Computed values

## CdNiC2O6 (space group R-3), under biaxial strain of -2% in the (0001) plane
HSE06 results
maximum atom-resolved spin moment: 1.769 μ_B
elastic strain energy: 6.321 meV atom⁻¹
⟨σ_∥⟩ (tension positive): -4.962 GPa

## KHI2 (space group I4/mcm)
r2SCAN results
volume per atom: 35.0 Å3/atom

## IrZnCuGa (space group F-43m)
r2SCAN+rVV10+SOC results
DOS near E_F (about ±0.2 eV): 0.380 states/eV per atom
average v_F: 7.852 10⁵ m/s

## H4GeNCl3 (space group R3), at 1 GPa
HSE06+D3 results
volume per atom: 16.9 Å3/atom

## Ag4Pb2S2Te3Se (space group P1)
HSE06 results
ΔH_f: -0.14 eV per atom

## ScTiFe4 (space group F-43m)
r2SCAN+rVV10 results
remark: doubtful
net magnetization: 1.13 μB/atom

## CdHg3ZnSTe4 (space group Cm)
Stillinger-Weber (force field) results
VRH shear modulus G: 17.70 GPa
Young's modulus (Voigt–Reuss–Hill average): 47.26 GPa
highest Γ-point phonon frequency of the simulation cell: 395.2 cm^-1
mixing enthalpy with respect to Cm Cd4ZnSTe4 and Cm Hg4ZnSTe4: -7.603 meV atom⁻¹
Poisson's ratio (Hill): 0.335
longitudinal acoustic velocity (polycrystalline average): 3.155 km/s

## Ti3TaIn2 (space group P4/mmm), 10 GPa
PBEsol results
minimum optical phonon frequency ω_min at the Γ point (imaginary modes negative): 107.5 cm^-1

## ScZn2 (space group P6/mmm)
LDA results
DOS near E_F (about ±0.2 eV): 0.713 states/eV per atom
average v_F: 4.585 10⁵ m/s

## Li2CuAs (space group P63/mmc)
r2SCAN+SOC results
DOS near E_F (about ±0.2 eV): 0.071 states/eV per atom

## InGa3AlN5 (space group R3m)
AK13 results
electron effective mass m*: 0.22 m₀

## FeBe3 (space group P4/mmm), +1.6% [110] uniaxial strain, lateral dimensions fixed
r2SCAN-L results
remark: not the ground state; doubtful: it relaxed to a cell whose proportions differ from the given one's by over 8%
net magnetization: 0.00 μB/atom